First-principles data

AlGaN2 (space group P4/mmm) | LDA (remark: doubtful: it includes the strain energy of another functional's geometry) | ΔE_mix vs. Fm-3m AlN and Fm-3m GaN: 36.40 meV/atom